formula & symmetry & theory & volume dependence of the magnetic moment, ∂ln m/∂ln V & bulk modulus under hydrostatic loading [GPa] \\
\hline
Fe$_{2}$Rh$_{3}$Zn & P4/mmm & r2SCAN & 0.27 & 208 \\
FeCo$_{2}$Rh$_{9}$ & P4/mmm & r2SCAN & 0.79 & 248 \\
Zr$_{5}$NbFe$_{4}$ & P4/mmm & r2SCAN & 3.31 & 122 \\
VFeCoGe & F$\bar{4}$3m & r2SCAN & 3.38 & 215 \\